Computed values

## α-diniobium carbide (Pnma)
RPBE results
mean density of states in a window of roughly ±0.4 eV centred on EF: 0.442 states/eV per atom

## cubic cupric oxide (CuO) (F-43m), substitutional nitrogen impurity at the oxygen site, 12.5% N-doped
BLYP results
mean density of states in a window of roughly ±0.4 eV centred on EF: 1.002 states/eV per atom

## hexagonal CrMoCN (P-6m2), neutral interstitial nitrogen, 32-atom supercell
DFT-r2SCAN results
mean density of states in a window of roughly ±0.4 eV centred on EF: 0.446 states/eV per atom

## orthorhombic RuOs3 (Imm2)
DFT-r2SCAN results
mean density of states in a window of roughly ±0.4 eV centred on EF: 0.648 states/eV per atom

## Hf3ZrN4 (Cmmm), neutral Zr vacancy, 32-atom cell
DFT-PBE results
mean density of states in a window of roughly ±0.4 eV centred on EF: 0.272 states/eV per atom

## D03 triiron aluminide, neutral iron on the aluminum site, 32-atom supercell
DFT-PBEsol results
mean density of states in a window of roughly ±0.4 eV centred on EF: 1.031 states/eV per atom
spin polarization near the Fermi level: -15.18 %
net magnetic moment of the simulation cell (spin only): 49.95 μB
largest on-site spin moment: 2.330 μB

## trigonal Zr2S3Te (P3m1), neutral tellurium monovacancy, 24-atom supercell
DFT (LDA) results
remark: doubtful
mean density of states in a window of roughly ±0.4 eV centred on EF: 0.381 states/eV per atom

## fcc nickel
WC results
mean density of states in a window of roughly ±0.4 eV centred on EF: 1.565 states/eV per atom
spin polarization near the Fermi level: -66.90 %
largest on-site spin moment: 0.672 μB
experimental value: ordered moment 0.6 μB (fcc, for Ni, 0 K, neutron diffraction)

## cubic Hf3TiN4 (Pm-3m)
WC results
mean density of states in a window of roughly ±0.4 eV centred on EF: 0.357 states/eV per atom

## tetragonal MoSiC2 (P-4m2), substitutional boron impurity at the carbon site, 25% B-doped
DFT-r2SCAN results
mean density of states in a window of roughly ±0.4 eV centred on EF: 0.550 states/eV per atom

## trigonal Sn2S2SeTe (P3m1), substitutional arsenic impurity at the sulfur site (site 1 of 2), 12.5% As-doped
revPBE+D3(BJ) results
mean density of states in a window of roughly ±0.4 eV centred on EF: 0.325 states/eV per atom

## rhombohedral LiMgZnMn3O8 (R3m)
WC results
mean density of states in a window of roughly ±0.4 eV centred on EF: 0.233 states/eV per atom
spin polarization near the Fermi level: -81.89 %
largest on-site spin moment: 2.192 μB

## monoclinic Pd4AuAgSn4 (Pm), substitutional antimony impurity at the tin site (site 3 of 4), 25% Sb-doped
DFT-r2SCAN results
mean density of states in a window of roughly ±0.4 eV centred on EF: 0.302 states/eV per atom

## ScSn3 (P63/mmc)
PBEsol+SOC results
mean density of states in a window of roughly ±0.4 eV centred on EF: 0.601 states/eV per atom

## orthorhombic W2CuAl5 (Cmmm), substitutional lithium impurity at the copper site, doped at 1 in 4, biaxially strained by +1.6% in the (110) plane
DFT (LDA) results
mean density of states in a window of roughly ±0.4 eV centred on EF: 0.207 states/eV per atom

## trigonal WSiC2 (P3m1), neutral silicon on the carbon site (next to 4 Si), 32-atom supercell
DFT-r2SCAN results
mean density of states in a window of roughly ±0.4 eV centred on EF: 0.285 states/eV per atom

## PdPtGe (P1), In substituting for Ge (site 1 of 3), 1 in 9
DFT-PBEsol results
mean density of states in a window of roughly ±0.4 eV centred on EF: 0.263 states/eV per atom

## rhombohedral Rh3Co2Ni (R32)
DFT (LDA) results
mean density of states in a window of roughly ±0.4 eV centred on EF: 1.445 states/eV per atom
spin polarization near the Fermi level: -5.66 %
largest on-site spin moment: 1.678 μB

## MoVS4 (P-6m2), neutral S vacancy (next to 3 V), 24-atom cell
DFT (LDA) results
mean density of states in a window of roughly ±0.4 eV centred on EF: 0.242 states/eV per atom

## hexagonal Ba2Mn2Bi2O (P6_3/mmc), substitutional gallium impurity at the manganese site, 25% Ga-doped
RPBE results
remark: not the ground state
mean density of states in a window of roughly ±0.4 eV centred on EF: 0.327 states/eV per atom
spin polarization near the Fermi level: -34.88 %
net magnetic moment of the simulation cell (spin only): 14.59 μB
largest on-site spin moment: 4.530 μB

## trigonal Ti4Cr2CN (P-3m1), neutral carbon monovacancy, 32-atom supercell
DFT-PBE results
mean density of states in a window of roughly ±0.4 eV centred on EF: 0.856 states/eV per atom
spin polarization near the Fermi level: 1.68 %
net magnetic moment of the simulation cell (spin only): 15.65 μB
largest on-site spin moment: 2.213 μB

## monoclinic hafnium trialuminide (HfAl3) (C2/m)
DFT-PBEsol results
mean density of states in a window of roughly ±0.4 eV centred on EF: 0.274 states/eV per atom

## orthorhombic Ti3VO8 (Cmmm), neutral hydrogen interstitial defect, 24-atom supercell
DFT-r2SCAN results
mean density of states in a window of roughly ±0.4 eV centred on EF: 0.183 states/eV per atom
net magnetic moment of the simulation cell (spin only): 3 μB
largest on-site spin moment: 1.040 μB

## trigonal Hf2Se3Te (P3m1)
DFT-PBE results
mean density of states in a window of roughly ±0.4 eV centred on EF: 0.148 states/eV per atom

## tetragonal CuZnS2 (P-4m2), substitutional indium impurity at the zinc site, 25% In-doped
DFT-PBE results
remark: doubtful
mean density of states in a window of roughly ±0.4 eV centred on EF: 0.543 states/eV per atom

## hcp rhenium
rev-vdW-DF2 results
mean density of states in a window of roughly ±0.4 eV centred on EF: 0.837 states/eV per atom

## Ti2CuAl (P4/mmm), neutral Cu-on-Al antisite, 32-atom cell
DFT-PBEsol results
mean density of states in a window of roughly ±0.4 eV centred on EF: 1.052 states/eV per atom

## monoclinic TiMoGe2Si2 (C2)
DFT-PBE results
mean density of states in a window of roughly ±0.4 eV centred on EF: 0.400 states/eV per atom

## rhombohedral Sn2CGe (R3m)
rev-vdW-DF2 results
mean density of states in a window of roughly ±0.4 eV centred on EF: 0.205 states/eV per atom

## cubic silver (Ag) (Fm-3m), substitutional gold, sublattice concentration 1/27
r2SCAN+SOC results
remark: doubtful
mean density of states in a window of roughly ±0.4 eV centred on EF: 0.308 states/eV per atom

## rhombohedral TaAl (R-3m), neutral tantalum monovacancy, 32-atom supercell
revPBE results
mean density of states in a window of roughly ±0.4 eV centred on EF: 0.686 states/eV per atom

## Ta2NbN3 (P-6), neutral Ta-on-Nb antisite, 36-atom cell
BLYP results
mean density of states in a window of roughly ±0.4 eV centred on EF: 0.122 states/eV per atom